When butanal adsorbed on hydroxylated anatase TiO2(001), with 4.7 terminal OH per nm² (coverage 0.78 per nm², intact) is calculated with rev-vdW-DF2//r2SCAN+rVV10 (remark: not checked against measurements; the real surface's reconstruction is left out; at best metastable, as a reacted form is lower in r2SCAN+rVV10; a bond of the surface opens), the adsorbate binding energy Eb (more negative = stronger binding) is -0.64 eV.

We ran rev-vdW-DF2//r2SCAN+rVV10 on SiMe3(OH) adsorbed on hydroxylated monoclinic HfO2(-111), with 2.3 terminal OH and 2.3 bridging OH per nm² (coverage 0.76 per nm², intact) (remark: not checked against measurements) and found that its adsorbate binding energy Eb (more negative = stronger binding) is -1.37 eV.

When Ti(OiPr)4 adsorbed on bare cubic TaN(100), distorted (coverage 0.65 per nm², intact) is calculated with rev-vdW-DF2 (remark: the same calculation in r2SCAN+rVV10 missed its lab check; the thin slab distorts; the surface is metastable, as it has a lower form), the adsorbate binding energy Eb (more negative = stronger binding) is -4.61 eV.

When CrCp2 adsorbed on α-cristobalite SiO2(101) with 4.9 single silanols per nm² (coverage 0.61 per nm², intact) is calculated with r2SCAN+rVV10 (remark: this method missed its lab check), the adsorbate binding energy Eb (more negative = stronger binding) is -0.74 eV.